Relaxed structures from a DFT study of W on Si's site at the 30° Shockley partial in Si (Fd-3m)

They can include metastable forms and reference structures, such as a clean host or a free molecule. Learned potentials proposed many of the starting structures, and made any amorphous part.

The defect in the perfect supercell (Si575W, charge -1, net moment 1 μB), relaxed in r2SCAN:
576
Lattice="20.0042 -18.8602 0 20.0042 18.8602 0 0 0 15.3993" pbc="T T T"
Si 22.224 -15.714 -0.001
Si 17.784 -12.578 -0.001
Si 11.116 -10.217 0
Si 17.79 -10.22 -0.001
Si 13.34 -9.432 0
Si 26.702 -9.391 0.004
Si 13.34 -7.074 0
Si 8.889 -6.287 0.001
Si 15.565 -6.29 0
Si 8.885 -3.929 0
Si 15.559 -3.932 0.001
Si 22.232 -3.928 -0.001
Si 28.866 -3.893 0.032
Si 4.433 -3.142 0
Si 11.11 -3.145 0
Si 17.783 -3.147 0
Si 24.453 -3.14 -0.001
Si 4.438 -0.784 -0.001
Si 11.11 -0.787 0.001
Si 17.782 -0.79 0.001
Si 24.448 -0.782 0.001
Si 31.105 -0.781 0.001
Si 6.662 0.003 0
Si 13.334 -0.003 0.001
Si 20.004 -0.002 0
Si 26.669 0.009 0.001
Si 6.67 2.362 0.001
Si 13.335 2.354 0.002
Si 20.003 2.356 0.001
Si 26.669 2.365 0.001
Si 15.56 3.136 -0.001
Si 22.225 3.145 0.001
Si 28.893 3.147 0.001
Si 8.892 3.151 0.001
Si 8.91 5.512 0.006
Si 15.56 5.492 0
Si 22.225 5.502 0.001
Si 28.894 5.504 0.001
Si 11.138 6.284 0.011
Si 17.78 6.286 0
Si 24.447 6.291 0.001
Si 31.119 6.286 0
Si 11.115 8.635 0.039
Si 17.783 8.643 -0.001
Si 24.447 8.648 0
Si 20.003 9.43 0
Si 26.671 9.432 0
Si 19.991 11.788 -0.001
Si 26.668 11.79 0
Si 22.215 12.574 0
Si 22.212 14.932 -0.001
Si 13.38 9.456 0.084
Si 18.889 -15.72 1.924
Si 18.899 -13.361 1.923
Si 25.57 -13.352 1.924
Si 14.45 -12.579 1.924
Si 21.123 -12.571 1.923
Si 14.453 -10.22 1.924
Si 21.13 -10.213 1.922
Si 27.805 -10.201 1.924
Si 10.003 -9.43 1.925
Si 16.677 -9.434 1.924
Si 23.355 -9.422 1.921
Si 30.017 -9.391 1.93
Si 10.002 -7.072 1.926
Si 16.68 -7.076 1.924
Si 23.391 -7.065 1.908
Si 30.017 -7.034 1.906
Si 12.227 -6.289 1.926
Si 18.906 -6.291 1.923
Si 25.632 -6.282 1.889
Si 32.242 -6.295 1.875
Si 5.547 -3.928 1.924
Si 12.222 -3.931 1.926
Si 18.897 -3.933 1.924
Si 25.556 -3.925 1.929
Si 32.201 -3.935 1.909
Si 34.427 -3.159 1.913
Si 7.771 -3.144 1.925
Si 14.446 -3.147 1.926
Si 21.118 -3.145 1.924
Si 27.761 -3.12 1.943
Si 1.096 -0.79 1.921
Si 7.773 -0.786 1.925
Si 14.446 -0.79 1.926
Si 21.116 -0.787 1.925
Si 27.774 -0.768 1.933
Si 34.439 -0.801 1.921
Si 3.322 0 1.923
Si 9.996 -0.002 1.925
Si 16.669 -0.005 1.926
Si 23.337 0.002 1.925
Si 29.999 0.004 1.927
Si 36.661 -0.009 1.922
Si 36.67 2.35 1.923
Si 3.331 2.358 1.923
Si 9.999 2.355 1.926
Si 16.67 2.352 1.926
Si 23.337 2.36 1.926
Si 30.002 2.359 1.927
Si 5.555 3.148 1.924
Si 12.224 3.132 1.931
Si 18.892 3.141 1.926
Si 25.558 3.15 1.926
Si 32.228 3.135 1.922
Si 12.23 5.485 1.936
Si 18.891 5.499 1.925
Si 25.559 5.507 1.926
Si 32.231 5.495 1.923
Si 14.457 6.241 1.94
Si 7.789 6.3 1.924
Si 21.113 6.288 1.925
Si 27.783 6.29 1.926
Si 14.474 8.585 1.947
Si 21.114 8.646 1.925
Si 27.783 8.647 1.926
Si 16.675 9.427 1.924
Si 23.336 9.434 1.925
Si 16.637 11.783 1.905
Si 23.33 11.791 1.924
Si 18.866 12.566 1.919
Si 25.554 12.575 1.925
Si 18.86 14.924 1.912
Si 21.088 15.712 1.919
Si 20.001 -16.505 3.849
Si 22.224 -15.716 3.849
Si 15.563 -13.363 3.849
Si 22.233 -13.358 3.849
Si 17.787 -12.575 3.849
Si 24.456 -12.569 3.849
Si 11.117 -10.218 3.85
Si 17.791 -10.217 3.849
Si 24.461 -10.21 3.849
Si 13.341 -9.433 3.85
Si 20.016 -9.43 3.848
Si 26.682 -9.422 3.847
Si 20.029 -7.073 3.843
Si 26.69 -7.063 3.846
Si 22.258 -6.287 3.837
Si 28.909 -6.278 3.842
Si 15.56 -3.934 3.85
Si 35.545 -3.934 3.842
Si 17.783 -3.15 3.849
Si 4.43 -3.143 3.847
Si 31.113 -3.143 3.844
Si 4.435 -0.785 3.848
Si 17.782 -0.793 3.849
Si 37.775 -0.791 3.847
Si 6.66 0.001 3.849
Si 20.003 -0.003 3.85
Si 33.335 -0.006 3.847
Si 39.998 -0.003 3.849
Si 6.665 2.36 3.849
Si 20.003 2.355 3.85
Si 33.339 2.352 3.849
Si 8.888 3.147 3.85
Si 35.562 3.139 3.849
Si 22.225 5.503 3.85
Si 11.114 6.295 3.85
Si 24.447 6.293 3.849
Si 31.12 6.284 3.849
Si 24.448 8.65 3.85
Si 11.113 8.655 3.849
Si 13.336 9.435 3.834
Si 20.002 9.431 3.85
Si 13.33 11.796 3.822
Si 19.989 11.788 3.844
Si 15.552 12.568 3.843
Si 22.213 12.574 3.848
Si 22.208 14.931 3.845
Si 17.764 15.711 3.846
Si 13.342 -7.075 3.85
Si 8.888 -6.287 3.851
Si 15.568 -6.291 3.85
Si 8.884 -3.929 3.851
Si 22.227 -3.93 3.851
Si 28.889 -3.92 3.851
Si 11.109 -3.145 3.851
Si 24.445 -3.143 3.852
Si 11.109 -0.788 3.851
Si 24.448 -0.784 3.85
Si 31.11 -0.787 3.85
Si 13.334 -0.007 3.853
Si 26.666 0.013 3.855
Si 13.336 2.349 3.856
Si 26.668 2.368 3.853
Si 15.562 3.125 3.859
Si 22.225 3.145 3.85
Si 28.893 3.148 3.852
Si 8.893 5.505 3.85
Si 15.567 5.478 3.866
Si 28.895 5.504 3.851
Si 17.783 6.282 3.853
Si 17.781 8.641 3.851
Si 26.671 9.434 3.85
Si 26.667 11.791 3.85
Si 18.891 -15.719 5.775
Si 18.897 -13.361 5.775
Si 25.565 -13.356 5.775
Si 14.452 -12.576 5.775
Si 21.121 -12.573 5.775
Si 14.454 -10.218 5.775
Si 21.126 -10.215 5.775
Si 27.791 -10.209 5.772
Si 10.004 -9.431 5.775
Si 16.678 -9.433 5.774
Si 23.349 -9.427 5.775
Si 10.002 -7.073 5.775
Si 16.687 -7.075 5.775
Si 23.354 -7.069 5.774
Si 30.013 -7.063 5.774
Si 12.227 -6.29 5.775
Si 18.916 -6.291 5.775
Si 25.574 -6.283 5.774
Si 32.237 -6.291 5.769
Si 5.543 -3.927 5.775
Si 12.223 -3.932 5.775
Si 18.893 -3.933 5.775
Si 25.561 -3.926 5.774
Si 32.218 -3.932 5.773
Si 14.447 -3.151 5.776
Si 34.441 -3.15 5.773
Si 7.769 -3.143 5.775
Si 21.113 -3.147 5.774
Si 27.782 -3.137 5.774
Si 1.101 -0.787 5.775
Si 7.772 -0.785 5.775
Si 14.447 -0.794 5.776
Si 21.114 -0.788 5.775
Si 27.779 -0.779 5.775
Si 34.444 -0.792 5.774
Si 3.325 0 5.775
Si 9.996 0 5.775
Si 16.672 -0.014 5.777
Si 23.335 0.001 5.775
Si 30.003 0.001 5.776
Si 36.666 -0.005 5.775
Si 16.675 2.34 5.778
Si 3.331 2.358 5.775
Si 9.999 2.359 5.776
Si 23.336 2.36 5.775
Si 30.004 2.359 5.776
Si 36.672 2.353 5.775
Si 5.554 3.146 5.775
Si 12.222 3.145 5.777
Si 18.893 3.139 5.776
Si 32.229 3.14 5.775
Si 25.555 3.155 5.775
Si 12.222 5.505 5.776
Si 18.895 5.497 5.776
Si 25.557 5.51 5.775
Si 32.232 5.498 5.775
Si 7.783 6.293 5.775
Si 14.446 6.286 5.775
Si 21.115 6.288 5.776
Si 27.782 6.292 5.775
Si 14.446 8.647 5.76
Si 21.114 8.646 5.774
Si 27.783 8.648 5.775
Si 10.008 9.438 5.777
Si 16.668 9.431 5.773
Si 23.335 9.434 5.775
Si 16.662 11.788 5.772
Si 23.326 11.792 5.775
Si 18.884 12.571 5.774
Si 25.551 12.576 5.775
Si 18.877 14.929 5.774
Si 21.1 15.715 5.775
Si 20.001 -16.505 7.701
Si 22.224 -15.716 7.701
Si 15.563 -13.364 7.701
Si 22.233 -13.358 7.701
Si 17.787 -12.576 7.701
Si 24.455 -12.569 7.701
Si 11.117 -10.218 7.7
Si 17.79 -10.218 7.7
Si 24.463 -10.211 7.701
Si 13.341 -9.433 7.7
Si 20.014 -9.431 7.7
Si 26.687 -9.422 7.701
Si 13.342 -7.075 7.7
Si 20.028 -7.073 7.706
Si 26.69 -7.064 7.701
Si 8.888 -6.287 7.7
Si 15.568 -6.292 7.7
Si 22.257 -6.287 7.711
Si 28.909 -6.281 7.705
Si 8.884 -3.929 7.699
Si 15.56 -3.934 7.702
Si 22.226 -3.93 7.698
Si 28.889 -3.922 7.698
Si 35.545 -3.934 7.705
Si 17.783 -3.15 7.702
Si 4.43 -3.143 7.702
Si 11.109 -3.145 7.7
Si 24.444 -3.142 7.696
Si 31.114 -3.15 7.706
Si 4.435 -0.785 7.702
Si 11.109 -0.787 7.7
Si 17.782 -0.793 7.704
Si 24.447 -0.783 7.699
Si 31.111 -0.791 7.7
Si 37.775 -0.791 7.702
Si 6.66 0.001 7.701
Si 13.334 -0.005 7.699
Si 20.003 -0.003 7.701
Si 26.665 0.015 7.694
Si 33.335 -0.008 7.702
Si 39.998 -0.003 7.701
Si 6.665 2.36 7.701
Si 13.335 2.352 7.699
Si 20.003 2.355 7.702
Si 26.667 2.369 7.696
Si 33.338 2.351 7.701
Si 8.889 3.147 7.701
Si 15.56 3.131 7.696
Si 22.225 3.145 7.701
Si 28.893 3.149 7.699
Si 35.561 3.138 7.701
Si 8.893 5.506 7.701
Si 15.564 5.486 7.691
Si 22.225 5.503 7.701
Si 28.895 5.505 7.699
Si 11.115 6.294 7.703
Si 17.782 6.283 7.7
Si 24.447 6.293 7.701
Si 31.12 6.284 7.701
Si 17.783 8.641 7.695
Si 24.447 8.65 7.7
Si 11.109 8.654 7.707
Si 13.328 9.441 7.678
Si 20.003 9.431 7.699
Si 26.67 9.434 7.7
Si 13.332 11.799 7.712
Si 19.987 11.789 7.706
Si 26.667 11.791 7.7
Si 15.554 12.569 7.701
Si 22.212 12.574 7.703
Si 22.208 14.932 7.704
Si 17.764 15.711 7.702
Si 18.889 -15.721 9.626
Si 18.899 -13.362 9.627
Si 25.57 -13.353 9.626
Si 14.45 -12.579 9.626
Si 21.123 -12.572 9.627
Si 14.453 -10.22 9.626
Si 21.128 -10.213 9.625
Si 27.809 -10.204 9.623
Si 10.003 -9.43 9.624
Si 16.677 -9.434 9.626
Si 23.352 -9.422 9.625
Si 30.025 -9.397 9.639
Si 10.002 -7.072 9.624
Si 16.68 -7.076 9.626
Si 23.39 -7.065 9.64
Si 30.015 -7.039 9.642
Si 12.227 -6.288 9.624
Si 18.906 -6.291 9.627
Si 5.547 -3.927 9.625
Si 12.222 -3.931 9.625
Si 18.897 -3.934 9.626
Si 25.555 -3.923 9.618
Si 32.205 -3.939 9.643
Si 34.429 -3.161 9.635
Si 7.772 -3.143 9.625
Si 14.446 -3.146 9.625
Si 21.118 -3.145 9.626
Si 27.759 -3.116 9.602
Si 1.096 -0.79 9.629
Si 7.774 -0.785 9.625
Si 14.445 -0.789 9.625
Si 21.116 -0.787 9.625
Si 27.773 -0.766 9.615
Si 34.439 -0.802 9.63
Si 3.321 -0.001 9.627
Si 9.997 0 9.626
Si 16.669 -0.002 9.626
Si 23.337 0.002 9.624
Si 29.999 0.003 9.622
Si 36.661 -0.011 9.628
Si 36.67 2.349 9.627
Si 3.331 2.358 9.627
Si 10 2.358 9.626
Si 16.668 2.356 9.628
Si 23.337 2.36 9.625
Si 30.002 2.359 9.622
Si 5.555 3.148 9.627
Si 12.224 3.138 9.623
Si 18.891 3.143 9.626
Si 32.228 3.135 9.628
Si 25.558 3.15 9.624
Si 12.225 5.493 9.623
Si 18.889 5.5 9.628
Si 25.559 5.507 9.625
Si 32.231 5.495 9.626
Si 7.789 6.297 9.627
Si 14.452 6.255 9.618
Si 21.112 6.289 9.626
Si 27.783 6.291 9.624
Si 14.478 8.605 9.555
Si 21.112 8.646 9.626
Si 27.783 8.648 9.624
Si 16.68 9.432 9.622
Si 23.334 9.434 9.625
Si 16.635 11.786 9.643
Si 23.329 11.791 9.626
Si 18.864 12.567 9.633
Si 25.554 12.575 9.625
Si 18.86 14.924 9.637
Si 21.088 15.712 9.631
Si 25.63 -6.28 9.656
Si 32.241 -6.303 9.664
Si 11.116 -10.217 11.549
Si 24.47 -10.198 11.548
Si 13.339 -9.432 11.55
Si 26.693 -9.389 11.532
Si 13.34 -7.074 11.55
Si 8.889 -6.286 11.549
Si 15.565 -6.29 11.55
Si 8.886 -3.929 11.55
Si 15.559 -3.932 11.55
Si 28.863 -3.887 11.513
Si 11.11 -3.144 11.55
Si 17.783 -3.148 11.55
Si 24.453 -3.14 11.549
Si 17.782 -0.79 11.549
Si 24.449 -0.782 11.549
Si 31.105 -0.782 11.548
Si 20.004 -0.002 11.55
Si 26.669 0.009 11.548
Si 26.669 2.365 11.549
Si 22.225 3.145 11.55
Si 28.893 3.147 11.548
Si 8.909 5.511 11.546
Si 22.225 5.503 11.55
Si 28.894 5.504 11.549
Si 24.447 6.291 11.549
Si 31.119 6.286 11.55
Si 24.447 8.648 11.549
Si 11.142 8.653 11.542
Si 13.422 9.377 11.477
Si 26.671 9.433 11.549
Si 26.668 11.79 11.55
Si 19.998 -16.51 11.552
Si 22.223 -15.715 11.552
Si 15.561 -13.367 11.552
Si 22.238 -13.355 11.552
Si 17.784 -12.578 11.551
Si 24.465 -12.559 11.551
Si 17.79 -10.22 11.551
Si 20.014 -9.431 11.551
Si 20.024 -7.074 11.551
Si 26.802 -7.031 11.591
Si 22.25 -6.286 11.552
Si 29.064 -6.221 11.639
Si 35.499 -3.976 11.572
Si 22.232 -3.928 11.55
Si 4.433 -3.142 11.55
Si 31.079 -3.131 11.558
Si 4.439 -0.784 11.55
Si 11.11 -0.786 11.55
Si 37.76 -0.808 11.556
Si 6.662 0.003 11.55
Si 13.334 -0.002 11.551
Si 33.328 -0.018 11.557
Si 39.986 -0.009 11.554
Si 33.338 2.343 11.554
Si 6.67 2.362 11.55
Si 13.335 2.356 11.551
Si 20.003 2.356 11.55
Si 15.557 3.144 11.554
Si 35.557 3.133 11.552
Si 8.893 3.151 11.551
Si 15.555 5.505 11.56
Si 11.134 6.295 11.552
Si 17.778 6.288 11.553
Si 17.776 8.645 11.556
Si 19.999 9.431 11.55
Si 13.236 11.759 11.649
Si 19.99 11.789 11.552
Si 15.479 12.527 11.568
Si 22.214 12.574 11.551
Si 22.212 14.932 11.551
Si 17.726 15.694 11.563
W 12.174 10.372 13.445
Si 18.87 -15.742 13.475
Si 18.889 -13.377 13.475
Si 25.584 -13.34 13.475
Si 14.45 -12.576 13.475
Si 21.116 -12.58 13.475
Si 14.452 -10.219 13.475
Si 21.127 -10.219 13.474
Si 27.773 -10.184 13.462
Si 10.003 -9.43 13.475
Si 16.676 -9.433 13.474
Si 23.352 -9.424 13.473
Si 10.002 -7.073 13.475
Si 16.68 -7.075 13.474
Si 23.374 -7.067 13.474
Si 30.673 -6.489 13.458
Si 12.226 -6.288 13.475
Si 18.906 -6.289 13.474
Si 25.604 -6.278 13.473
Si 31.945 -4.192 13.476
Si 5.547 -3.928 13.475
Si 12.223 -3.931 13.475
Si 18.896 -3.932 13.475
Si 25.569 -3.92 13.473
Si 34.252 -3.321 13.474
Si 7.772 -3.143 13.475
Si 14.447 -3.147 13.475
Si 21.118 -3.144 13.474
Si 27.786 -3.13 13.473
Si 34.373 -0.912 13.475
Si 1.102 -0.785 13.475
Si 7.774 -0.785 13.475
Si 14.446 -0.79 13.475
Si 21.116 -0.786 13.475
Si 27.776 -0.776 13.474
Si 36.608 -0.066 13.475
Si 3.327 0.005 13.475
Si 9.998 0.001 13.475
Si 16.67 -0.006 13.474
Si 23.337 0.002 13.474
Si 30 0.007 13.474
Si 36.646 2.31 13.475
Si 3.338 2.365 13.475
Si 10.001 2.359 13.476
Si 16.671 2.351 13.474
Si 23.337 2.36 13.475
Si 30.002 2.361 13.474
Si 12.224 3.141 13.477
Si 18.892 3.141 13.475
Si 25.558 3.149 13.475
Si 32.227 3.14 13.475
Si 5.564 3.156 13.475
Si 12.225 5.496 13.479
Si 18.892 5.499 13.475
Si 25.559 5.506 13.475
Si 32.23 5.498 13.475
Si 7.813 6.306 13.475
Si 14.435 6.291 13.486
Si 21.114 6.288 13.475
Si 27.783 6.29 13.475
Si 14.475 8.646 13.467
Si 21.113 8.645 13.474
Si 27.783 8.647 13.475
Si 9.998 9.387 13.502
Si 23.335 9.433 13.474
Si 16.675 9.45 13.481
Si 16.65 11.799 13.477
Si 23.33 11.79 13.475
Si 18.874 12.573 13.475
Si 25.554 12.575 13.475
Si 18.872 14.928 13.475
Si 21.097 15.717 13.475
Si 29.07 -6.228 15.3
Si 13.26 11.785 15.306
Si 19.999 -16.508 15.397
Si 15.561 -13.367 15.397
Si 22.239 -13.354 15.397
Si 24.465 -12.559 15.398
Si 24.476 -10.197 15.396
Si 20.014 -9.431 15.398
Si 20.024 -7.074 15.397
Si 26.805 -7.032 15.354
Si 22.25 -6.286 15.396
Si 35.505 -3.968 15.375
Si 31.079 -3.131 15.392
Si 37.763 -0.803 15.393
Si 33.328 -0.018 15.392
Si 39.988 -0.007 15.395
Si 33.338 2.343 15.395
Si 35.557 3.133 15.397
Si 15.488 12.54 15.386
Si 17.729 15.701 15.386
